Computed values

RuO2 (space group #136) by DFT (PBEsol) → density 7.166 g cm⁻³, mean distance to the closest neighbouring atom 1.933 Å, a-axis lattice constant 4.466 Å, c 3.092 Å, average nearest-neighbor distance at the 6-coordinate Ru site 1.959 Å; vs lab value: density 7 g/cm³, a = 4.52, c = 3.12 Å (C4 (rutile) type)